Computed values

Q: What does HSE06 (partly with r2SCAN force constants) + T-matrix and Boltzmann transport give for Si_N in wurtzite AlN (space group P6₃mc) (-1 charge state, excluding phonon scattering by free carriers, isotropic average) (remark: the same calculation in r2SCAN missed its lab check on dopants that give free carriers; the defect's scattering is probably a little low; the change in the bonds probably reaches beyond the atoms calculated)?
A: The threshold defect concentration (lowering the lattice thermal conductivity at 300 K by 10%) is 3.8e+18 cm⁻³ and the threshold defect concentration (lowering the lattice thermal conductivity at 300 K by 50%) is 6.2e+19 cm⁻³.

Task: estimate the PBEsol (partly with r2SCAN force constants) + T-matrix and Boltzmann transport result for O on C's site in 4H-SiC (space group P63mc) (4H polytype, hexagonal (h) C site, charge +2, no free-carrier scattering, averaged over directions) (remark: the same calculation in r2SCAN missed its lab check on dopants that give free carriers; the defect's scattering is probably a little low).
Answer: threshold defect concentration (lowering the lattice thermal conductivity at 300 K by 10%) 8.4e+18 cm⁻³ and threshold defect concentration (lowering the lattice thermal conductivity at 300 K by 50%) 1.6e+20 cm⁻³

Q: What does r2SCAN + T-matrix and Boltzmann transport give for Ta_Ga in ZB GaAs (neutral defect with 2 unpaired electrons) (remark: this method missed its lab check; leaves out scattering by the defect's spin or reorientation)?
A: The threshold defect concentration (lowering the lattice thermal conductivity at 300 K by 10%) is 1.1e+19 cm⁻³ and the threshold defect concentration (lowering the lattice thermal conductivity at 300 K by 50%) is 1.9e+20 cm⁻³.

Task: estimate the PBEsol (partly with r2SCAN force constants) + T-matrix and Boltzmann transport result for N on O's site in monoclinic HfO2 (space group P21/c) (threefold O site, charge -1, no free-carrier scattering, averaged over directions) (remark: the same calculation in r2SCAN missed its lab check on dopants that give free carriers; the defect's scattering is probably a little low; the host's anharmonic force constants fit less well than usual).
Answer: threshold defect concentration (lowering the lattice thermal conductivity at 300 K by 10%) 4.2e+20 cm⁻³

Q: What does r2SCAN + T-matrix and Boltzmann transport give for K_Al in α-Al₂O₃ (space group R3̄c) (defect charge -2, with off-site relaxation of K, no phonon scattering by electrons or holes, mean over crystal directions) (remark: this method missed its lab check on dopants that give free carriers; the defect's scattering is probably a little low)?
A: The threshold defect concentration (lowering the lattice thermal conductivity at 300 K by 10%) is 2.6e+19 cm⁻³ and the threshold defect concentration (lowering the lattice thermal conductivity at 300 K by 50%) is 4.6e+20 cm⁻³.

Task: estimate the PBEsol (partly with r2SCAN force constants) + T-matrix and Boltzmann transport result for Ca_In in cubic In₂O₃ (indium site of C2 point symmetry, charge q = -1, scattering from mobile carriers omitted) (remark: the same calculation in r2SCAN missed its lab check on dopants that give free carriers; the defect's scattering is probably a little low).
Answer: threshold defect concentration (lowering the lattice thermal conductivity at 300 K by 10%) 2.7e+20 cm⁻³

Q: What does PBEsol (partly with r2SCAN force constants) + T-matrix and Boltzmann transport give for Ga_B in c-BAs (zero net charge) (remark: the same calculation in r2SCAN missed its lab check)?
A: The threshold defect concentration (lowering the lattice thermal conductivity at 300 K by 10%) is 7e+17 cm⁻³ and the threshold defect concentration (lowering the lattice thermal conductivity at 300 K by 50%) is 8e+18 cm⁻³.

Task: estimate the r2SCAN + T-matrix and Boltzmann transport result for H_N in β-Si₃N₄ (space group P6₃/m) (isotropic average, defects of charge +2 at the N(2c) site on the C3 axis, excluding scattering by free carriers) (remark: this method missed its lab check on dopants that give free carriers; the defect's scattering is probably a little low; this method makes the pure crystal's conductivity far too high; a defect's relative effect may be much too large; rough, as a distortion around the defect is nearly unstable).
Answer: threshold defect concentration (lowering the lattice thermal conductivity at 300 K by 10%) 6e+18 cm⁻³ and threshold defect concentration (lowering the lattice thermal conductivity at 300 K by 50%) 9.3e+19 cm⁻³